Calculated properties

HfFeCo₄ (space group F4̄3m), gold atom occupying a cobalt lattice site (Au_Co), 1 of 16 replaced / GGA-PBEsol / electronic density of states near the Fermi level (within about 0.4 eV) 1.214 states/eV per atom / spin polarization near the Fermi level -60.99 % / total magnetic moment per cell 28.47 Bohr magnetons / maximum spin magnetic moment on a single atom 2.788 Bohr magnetons
ordered W₀.₅Mo₀.₅Rh (space group I4/mmm) / HSE / electronic density of states near the Fermi level (within about 0.4 eV) 0.416 states/eV per atom
Ti₆CuAl₅ (space group Cmmm), neutral titanium vacancy (V_Ti) (next to 6 Al, 2 Cu and 4 Ti), supercell size: 36 atoms / HSE / electronic density of states near the Fermi level (within about 0.4 eV) 0.618 states/eV per atom
Ta₂PdS₆ (space group C2/m) / MS1 / electronic density of states near the Fermi level (within about 0.4 eV) 0.092 states/eV per atom
orthorhombic La₂CoO₄ (space group Cmce) / GGA-PBEsol / electronic density of states near the Fermi level (within about 0.4 eV) 0.334 states/eV per atom / spin polarization near the Fermi level -60.28 % / maximum spin magnetic moment on a single atom 1.390 Bohr magnetons [measured: ordered moment 2.9 μB (for Co)]
Ba₃Ti₂MoO₉ (space group P3̄m1), neutral oxygen vacancy (V_O) (next to 1 Mo and 1 Ti), supercell size: 30 atoms / GGA-PBEsol / electronic density of states near the Fermi level (within about 0.4 eV) 0.383 states/eV per atom
La3Ag2NiGa3 (space group P-62m) / GGA-PBEsol / electronic density of states near the Fermi level (within about 0.4 eV) 0.716 states/eV per atom
TaMo₃S₃Se₅ (space group P3m1), neutral molybdenum-on-selenium antisite defect (Mo_Se) (site 2 of 5), supercell size: 36 atoms / rMS-RPBEl / electronic density of states near the Fermi level (within about 0.4 eV) 0.339 states/eV per atom
Nb4Mo8Ir3Rh (space group Cm) / r²SCAN / electronic density of states near the Fermi level (within about 0.4 eV) 0.984 states/eV per atom / energy relative to the composition-weighted average of NbMo₂Ir and NbMo₂Rh in their Ama2 forms -0.719 meV/atom
Mg₂PdAu₆ (space group C2/m), cadmium atom occupying a magnesium lattice site (Cd_Mg), 1 of 8 replaced / r²SCAN / electronic density of states near the Fermi level (within about 0.4 eV) 0.278 states/eV per atom
Sr₂Ru₃O₈ (space group C2/m), neutral ruthenium vacancy (V_Ru) (site 2 of 2), supercell size: 26 atoms / GGA-PBEsol (remark: doubtful) / electronic density of states near the Fermi level (within about 0.4 eV) 0.522 states/eV per atom / spin polarization near the Fermi level 3.27 % / total magnetic moment per cell 1.711 Bohr magnetons / maximum spin magnetic moment on a single atom 0.796 Bohr magnetons
Co₂AlSi₂ (space group P3̄m1), cadmium atom occupying an aluminum lattice site (Cd_Al), 1 of 9 replaced / r²SCAN / electronic density of states near the Fermi level (within about 0.4 eV) 0.353 states/eV per atom